First-principles data

## (100) CoPTe surface [Pca2₁, No. 29], 11.6 Å film
SevenNet-0 (machine-learned potential) results
surface energy σ: 0.37 J m⁻²

## HfZr₂Ti₅N₈ [R3m, No. 160], O_N defect (site 6 of 8), 4.17% O
DFT (PBEsol) results
DOS near E_F (about ±0.4 eV): 0.386 states/eV per atom

## (10-10) Sc₃PdAl₃Si₂ surface [P-62m, No. 189], 22.8 Å film
r2SCAN meta-GGA results
electron work function: 3.30 eV

## BaGaP₂O₈ [P-3, No. 147], Ge_P defect, 1 in 6
DFT (PBEsol) results
DOS near E_F (about ±0.4 eV): 0.754 states/eV per atom

## WMo₃Cu₂Al₁₀ [Cmmm, No. 65], Mn_Mo defect (next to 12 Al), 1 in 6
r2SCAN meta-GGA results
DOS near E_F (about ±0.4 eV): 0.196 states/eV per atom
spin polarization around the Fermi energy: -6.35 %
M_tot per cell: 1.952 Bohr magnetons
largest atomic spin magnetic moment: 2.726 Bohr magnetons

## ThPt2 [I4/mmm], (001) surface, 7.2 Å film
DFT (PBEsol) results
electron work function: 3.57 eV

## V₃InC₂ [P6₃/mmc, No. 194], In_V (q = 0) defect (3-fold site), 48-atom cell, from the pure elements
r2SCAN+SOC results
ΔE_f: 3.59 eV

## (100) Au₂Ag surface [Cmcm, No. 63], 10.2 Å film
r2SCAN+D3(BJ) results
DOS near E_F (about ±0.2 eV): 0.265 states/eV per atom

## (110) CsCl-type LuCd surface, 15.3 Å film
rMS-RPBEl results
DOS near E_F (about ±0.2 eV): 0.913 states/eV per atom

## CsKMoOF5 [Imm2]
DFT-LDA results
remark: doubtful: it includes the strain energy of another functional's geometry
formation energy per atom: -2.92 eV per atom

## RhPd₁₂Ag₃ [P4/mmm, No. 123], V_Pd (q = 0) defect (site 2 of 5), 32-atom cell
r2SCAN meta-GGA results
avg. 1NN radial relaxation around the defect (+ outward, − inward): -0.020 Å
maximum displacement of a host atom from its unrelaxed position: 0.031 Å

## Ba6NiAu [P-31c], (10-10) surface, 13.3 Å film
r2SCAN meta-GGA results
DOS near E_F (about ±0.2 eV): 0.874 states/eV per atom

## In₂AlN₂As [Imm2, No. 44], Fᵢ (q = 0) defect, 30-atom cell
DFT (PBEsol) results
DOS near E_F (about ±0.4 eV): 0.087 states/eV per atom

## (010) RaAg₂SnSe₄ surface [I222, No. 23], 11.3 Å film
HSE06 hybrid DFT results
average distance from each atom to its closest neighbor: 2.649 Å
extent of the slab's atomic coordinates along the surface normal: 10.88 Å
shortest interatomic distance: 2.526 Å

## LaCu₄P₃ [P4/mmm, No. 123]
WC results
DOS near E_F (about ±0.4 eV): 0.349 states/eV per atom

## (010) Cu₂SnS₃ surface [Fdd2, No. 43], 11.4 Å film
HISS results
calculated VBM–CBM gap: 1.35 eV

## monoclinic As₂Se₃ [P2₁/c, No. 14], Hg_As defect (site 1 of 2), 1 in 16
r2SCAN+rVV10 results
energy of substitution: 1.11 eV

## Cs₂AgRhF₆ [Fm-3m, No. 225]
DFT (PBEsol) results
cell volume per atom: 16.9 A^3/atom

## (001) V surface [Pm-3n, No. 223], 6.5 Å film
PBEsol+DMFT results
largest local d moment surviving at long times in the paramagnet: 1.119 Bohr magnetons
instantaneous d-shell moment (maximum over sites): 2.293 Bohr magnetons
QP mass enhancement: 1.637

## Ca2Pt4GaSi3 [P-4m2], neutral Pt-on-Si antisite (5-fold site), 40-atom cell, from the pure elements
DFT (PBEsol) results
ΔE_f: 1.52 eV

## Zr₆RuSn₂ [P-62m, No. 189], Zr_Sn (q = 0) defect, 27-atom cell
r2SCAN meta-GGA results
avg. 1NN radial relaxation around the defect (+ outward, − inward): 0.051 Å
maximum displacement of a host atom from its unrelaxed position: 0.144 Å

## (010) ZrSnO₄ surface [C2/c, No. 15], 10.6 Å film
DFT (PBEsol) results
calculated VBM–CBM gap: 3.04 eV

## LT-TiPtGe, Zr_Pt defect, 1 in 8
r2SCAN meta-GGA results
remark: doubtful
energy of substitution: 5.72 eV

## YRh₂Zn₂ [P4/mbm, No. 127]
MACE-MPA-0 (machine-learned potential) results
remark: without LO-TO splitting
highest Γ-point phonon frequency: 241 1/cm

## Hf₃TaS₂Se₆ [P2/m, No. 10], atomically thin sheet, 2 layers
HSE06+D3(BJ) results
electron work function: 5.00 eV

## Sr2GeO4 [Fddd], (010) surface, 10.4 Å film
r2SCAN+D3(BJ)-ATM results
E_vac − E_CBM: 2.07 eV

## (100) ZrTiAs₂Te₂ surface [Imm2, No. 44], 5.4 Å film
HSE06 hybrid DFT results
electron work function: 4.04 eV

## Ta₃Mo₃Al₂C₄ [P-3m1, No. 164], V_Ta (q = 0) defect (3-fold site), 48-atom cell
HSE06 hybrid DFT results
remark: doubtful: the cells may differ in a second way, such as a distortion that only some of them made, so their differences needn't come from the stated change
DOS near E_F (about ±0.4 eV): 0.326 states/eV per atom

## (100) BaAu₂GaSi surface [P4/nmm, No. 129], 9.1 Å film
WC results
calculated VBM–CBM gap: 0.00 eV

## SrRhZnIn [R3m, No. 160], Ir_Rh defect, 1 in 8
HISS results
DOS near E_F (about ±0.4 eV): 0.434 states/eV per atom

## (110) CsBr₂ surface [I4/mmm, No. 139], 13.8 Å film
PET-MAD-S 1.6 (machine-learned potential) results
surface energy σ: 0.09 J m⁻²

## Sr2NbSbO7 [Cm]
LAK results
remark: doubtful: it includes the strain energy of another functional's geometry
formation energy per atom: -2.77 eV per atom